We ran PET-OMAD-S (machine-learned potential) on orthorhombic calcium chloride (Pnnm) and found that its formation energy is -2.45 eV/atom. Measurements on it find a formation enthalpy of -190 kcal/mol.
We ran revTPSS on TaNi3Al2 (P4/mmm) and found that its formation energy is -0.51 eV/atom.